Simulation summary

double perovskite MgLa₂TiO₆ (+1% [100] uniaxial strain) was studied in MACE-MPA-0+D3(BJ) (machine-learned potential), where its strain energy equals 0.844 meV/atom and its uniaxial tensile stress (negative in compression) equals 2.223 GPa.
As1 In3 Sb2 in P3m1 ((0001)-plane biaxial strain: +1.5%, cell clamped out of plane) was studied in SevenNet-0 (machine-learned potential), where its strain energy equals 3.982 meV/atom and its avg. in-plane stress (+ = tension) equals 1.208 GPa.
Sc₆InN₇ (scandium indium nitride) in R3̄m ((0001)-plane biaxial strain: +2%) was studied in PBEsol, where its strain energy equals 12.73 meV/atom and its avg. in-plane stress (+ = tension) equals 8.911 GPa.
Within rVV10, TaWO₄ (tantalum tungsten oxide) in P6̄m2 ((0001)-plane biaxial strain: -1.5%) (remark: doubtful) is found to have a strain energy of 10.50 meV/atom.
Within EAM (force field), B2 NiAl in Pm-3m (+2% uniaxial strain along [111], other dimensions held) is found to have a strain energy of 4.244 meV/atom and a uniaxial tensile stress (negative in compression) of 5.801 GPa.
HfTi₂Ta₃N₆ (hafnium titanium tantalum nitride) in Pmm2 (-1.5% [001] uniaxial strain) was studied in CHGNet 0.3.0 (machine-learned potential), where its strain energy equals 0.696 meV/atom and its uniaxial tensile stress (negative in compression) equals -1.378 GPa.
InAlP₂ (indium aluminum phosphide) in P4̄m2 (+1% strain along [110], no Poisson relaxation) was studied in GFN1-xTB (tight binding), where its strain energy equals 0.724 meV/atom and its uniaxial tensile stress (negative in compression) equals 0.976 GPa.
Within MACE-MPA-0 (machine-learned potential), LuDyFe₄ intermetallic in F4̄3m ((001)-plane biaxial strain: +2.4%, cell clamped out of plane) is found to have a strain energy of 12.97 meV/atom and an avg. in-plane stress (+ = tension) of 5.277 GPa.
Within PET-OMat-S (machine-learned potential), Ba₂ZrPbO₆ (barium zirconium lead oxide) in P4/mmm ((110)-plane biaxial strain: -0.5%) is found to have a strain energy of 0.660 meV/atom and an avg. in-plane stress (+ = tension) of -1.347 GPa.
A freestanding sheet of As1 Bi2 Sb3 Se4 Te5 (ε_xx = +2.4%, other strain components zero, x ∥ shortest lattice vector) was studied in LDA, where its strain energy equals 3.652 meV/atom and its uniaxial membrane stress (negative in compression) equals 1.645 N/m.
CaB6 in Pm-3m (+2.4% biaxial strain in the (110) plane, other dimensions held) was studied in r²SCAN+rVV10, where its strain energy equals 12.77 meV/atom and its avg. in-plane stress (+ = tension) equals 7.989 GPa.
Within PET-OMAD-S+D3(BJ) (machine-learned potential), HfPtSi in F-43m (+3% uniaxial strain along [001], other dimensions held) is found to have a strain energy of 11.93 meV/atom and a uniaxial tensile stress (negative in compression) of 6.693 GPa.
NiAl₅ intermetallic in C2/m ((001)-plane biaxial strain: +3%) was studied in PBEsol (remark: doubtful), where its strain energy equals 13.10 meV/atom.
YAlO3 in R-3c (+1% biaxial strain in the (0001) plane) was studied in LDA, where its strain energy equals 3.132 meV/atom and its avg. in-plane stress (+ = tension) equals 5.098 GPa.
Within PBE+D3(BJ), ZrSn₄S₁₀ (zirconium tin sulfide) in P3̄m1 ((0001)-plane biaxial strain: +1.6%) is found to have a strain energy of 5.045 meV/atom and an avg. in-plane stress (+ = tension) of 2.261 GPa.
Within PET-OMat-S (machine-learned potential), B1 Ba1 Cu1 La1 O5 in P4bm (under +3% shear between [001] and [100]) is found to have a strain energy of 1.472 meV/atom and a shear stress of 1.172 GPa.